Compound	Space group	System	Method	Remark	Enthalpy of formation [eV atom⁻¹]
RbTe₂Se₆	R3̄m, no. 166	-	PBEsol	-	-0.05
CsAgCl₂	P3̄m1, no. 164	-	r2SCAN	-	-1.34
K₆ZnTe₄	P6₃mc, no. 186	-	LDA	doubtful: it includes the strain energy of another functional's geometry	-0.95
KBaI₂Br	P4/mmm, no. 123	-	PBEsol	-	-1.79
Sn₂GeTe₄Se₂	-	two-dimensional crystal	LDA	doubtful: it includes the strain energy of another functional's geometry	-0.02
CdSnO₃	R32, no. 155	-	LDA	doubtful: it includes the strain energy of another functional's geometry	-1.73
LaAl₂Ga₂	P3̄m1, no. 164	-	PBE	-	-0.34
WSSe	P-6m2	-	PET-OMat-S (machine-learned potential)	doubtful: it includes the strain energy of another functional's geometry	-0.65